First-principles data

r2SCAN ΔSCF on r2SCAN+rVV10 geometries predicts that an N atom (in C9H17HfN2; bonded to 2 C and Hf) of reacted HfCp(NMe2)3 (split into C9H17HfN2 (on Mo and O) and C2H6N (on Mo)) on 0.5 ML O(3-fold hollow)/Mo(110)-(2×1) (coverage 0.89 per nm²) (remark: not checked against measurements; other products may be lower) has an initial-state part of the N 1s shift (relative to N bonded to 2 C and Hf in gaseous HfCp(NMe2)3, a mean over 3 such atoms, after adding the adsorbate-free surface's work function) of 1.73 eV.
r2SCAN ΔSCF on r2SCAN+rVV10 geometries gives an N atom (in C6H18HfN3; bonded to 2 C and Hf) of the adsorbed product of the step Hf(NMe2)4 → Hf(NMe2)3* + NMe2* on bare Ta(110) slab (coverage 0.81 per nm²) (remark: not checked against measurements; the product may have lower forms) an initial-state part of the N 1s shift (relative to N bonded to 2 C and Hf in gaseous Hf(NMe2)4, after adding the adsorbate-free surface's work function) of 1.87 eV.
r2SCAN ΔSCF on r2SCAN+rVV10 geometries gives an N atom (bonded to N) of intact adsorbed N2O on amorphous HfO2 with 6.7 F per nm² (coverage 0.84 per nm²) (remark: not checked against measurements; one small patch, and a learned potential made the glass; the surface is metastable, as it has a lower form) an initial-state part of the N 1s shift (relative to N bonded to N in gaseous N2O) of 1.36 eV.